Computed values

| Crystal | System | Theory | Remark | Sphere-integrated spin magnetization of the escaping fragment at 13.92 fs [μ_B] | Sphere-integrated spin magnetization of the escaping fragment at 25.35 fs [μ_B] | Sphere-integrated spin magnetization of the escaping fragment at 39.99 fs [μ_B] | Sphere-integrated spin magnetization of the escaping fragment at 56.08 fs [μ_B] | Sphere-integrated spin magnetization of the escaping fragment at 72.29 fs [μ_B] | Sphere-integrated spin magnetization of the escaping fragment at 90.06 fs [μ_B] |
|---|---|---|---|---|---|---|---|---|---|
| initially bare m-HfO2(-111) in which O has been exchanged for S, 5.3 per nm² | recoil ejection of HfS from the surface, single trajectory, E_recoil = 19.02 eV, HfS with its bridging ligands kicked collectively along the outward normal, 3 Hf–O + 2 Hf–S + 1 S–Hf bonds to the surface, Hf depth 1.44 Å below the top atom, cell area 1.31 nm², 0 K, leaving fragment = kicked atoms + ligands still attached − any lost | r²SCAN molecular dynamics | may be off, as the trajectory didn't conserve energy well | 0.00 | 0.00 | 0.00 | 0.00 | 0.00 | 0.00 |